{"formula": "tetragonal LiCdPSe4", "sg": "I-4, no. 82", "xc": "DFT (r2SCAN)", "average volume per atom [Å³/atom]": 27.2}
{"formula": "InAl3P4", "sg": "Pc", "case": "neutral P vacancy (site 3 of 4), 32-atom cell", "xc": "HSE12", "calculated widest band gap in the vicinity of the Fermi level [eV]": 1.133, "calculated highest occupied to lowest unoccupied eigenvalue gap [eV]": 0.293, "M_tot per cell [μ_B]": 1, "maximum local spin moment [μ_B]": 0.080}
{"formula": "A15 Mo3Ir", "xc": "DFT (r2SCAN)", "density of electronic states g(E) within roughly 0.4 eV on either side of the Fermi level [states/eV per atom]": 1.057}
{"formula": "orthorhombic ScFeAl", "sg": "Amm2, no. 38", "case": "neutral Va_Sc center (next to 5 Al, 7 Fe and 4 Sc), 36-atom simulation cell", "xc": "PBEsol+DMFT", "maximum PM-phase persistent d-shell moment [μ_B]": 1.401, "maximum instantaneous local moment of a d shell [μ_B]": 2.189}
{"formula": "CaFeNiAs2", "case": "(100)-oriented slab, roughly 8 Å in thickness, outermost As sites occupied by P", "xc": "PBEsol+DMFT", "calculated bandgap energy [eV]": 0.00}
{"formula": "scheelite-type CaMoO4", "sg": "I41/a", "case": "N substituting for O, 12.5% N", "xc": "vdW-DF", "M_tot per cell [μ_B]": 1, "maximum local spin moment [μ_B]": 0.639}
{"formula": "Mo2GaC MAX phase", "sg": "P63/mmc, no. 194", "case": "Na_Mo center, substituted fraction x = 1/16", "xc": "PET-OMat-S (machine-learned potential)", "substitution energy E_sub [eV]": 1.41}
{"formula": "rhombohedral Cu2NiAu3Ag3In6", "sg": "R3, no. 146", "xc": "DFT (PBEsol)", "E_mix (ref. NiAuAgIn2 and CuAuAgIn2, both P3m1) [meV/atom]": -2.081}
{"formula": "triclinic Ag3MnP2O8", "sg": "P-1, no. 2", "case": "neutral Mn_P center, 42-atom simulation cell", "xc": "DFT (PBEsol)", "calculated widest band gap in the vicinity of the Fermi level [eV]": 0.564, "calculated highest occupied to lowest unoccupied eigenvalue gap [eV]": 0.564}
{"formula": "Pd5SnSi", "sg": "P4/mmm", "case": "neutral Pd vacancy (12-fold site), 28-atom cell, from the pure elements", "xc": "DFT (r2SCAN)", "defect formation enthalpy ΔH_f [eV]": 1.18}
{"formula": "cubic Ni6InGaN", "sg": "F-43m, no. 216", "xc": "LAK", "remark": "doubtful: it includes the strain energy of another functional's geometry", "E_mix (ref. Ni6In2N and Ni6Ga2N, both Fm-3m) [meV/atom]": 17.88}
{"formula": "monoclinic Na2LaYSe4", "sg": "P2/m, no. 10", "case": "neutral La_i center, 32-atom simulation cell", "xc": "hybrid DFT (HSE06)", "calculated widest band gap in the vicinity of the Fermi level [eV]": 2.125, "calculated highest occupied to lowest unoccupied eigenvalue gap [eV]": 0.000}